| compound | case | theory | calculated band gap [eV] |
|---|---|---|---|
| RbAgS3 | (001) film, roughly 10 angstroms thick, using the ordered phase's crystallographic axes, outermost sulfur atoms replaced by tellurium | DFT-HSE06 | 2.23 |